Calculated properties

With r²SCAN, we obtain for an O atom (bonded to 2 In, 1 Ga and 1 Zn at 1.94 to 2.23 Å) in InGaZnO4 (amorphous, quench rate = 270 K/ps) (pristine structure from quench run 3) (remark: such values missed their lab check; a learned potential made the glass) a quadrupole coupling C_Q of ¹⁷O of 3.76 MHz and a field-gradient asymmetry η of 0.45.